Simulation summary

When SrO2 (I4/mmm) is measured, the formation enthalpy is -633.4 kJ/mol (298 K). DFT (LDA) gives SrO2 [Cmcm, orthorhombic] an E_form of -2.26 eV/atom.
PET-OMAD-S (machine-learned potential) predicts that TiSi4TaC6 [P3m1, trigonal] has an E_form of -0.09 eV/atom.
DFT (r2SCAN) predicts that Gd2B [R-3m] has an E_form of 0.02 eV/atom.
DFT (LDA) gives La6Sb2AsTe3 [C2/m, monoclinic] (remark: doubtful: it includes the strain energy of another functional's geometry) an E_form of -1.48 eV/atom.
DFT (r2SCAN) gives AsTaO4 [Pnc2, orthorhombic] an E_form of -2.21 eV/atom.
rVV10 predicts that MoZrS4 [R3m, rhombohedral] has an E_form of -1.15 eV/atom.
PBEsol+SOC gives Sn2GeSi9 [P3m1, trigonal] (remark: doubtful: it includes the strain energy of another functional's geometry) an E_form of 0.11 eV/atom.
optPBE-vdW predicts that Li4Cs2PSb [Pmm2, orthorhombic] has an E_form of -0.61 eV/atom.
DFT (PBEsol) predicts that ordered GeSe0.8Te0.2 [Immm, orthorhombic] has an E_form of -0.20 eV/atom.
PET-MAD-S 1.6+D3(BJ) (machine-learned potential) gives La3Se2SF3 [R32, rhombohedral] an E_form of -3.41 eV/atom.
DFT (r2SCAN) gives AgCuY2Se4 [Cm, monoclinic] an E_form of -1.41 eV/atom.
hybrid DFT (HSE06) gives SnInRhRu [F-43m, cubic] an E_form of -0.40 eV/atom.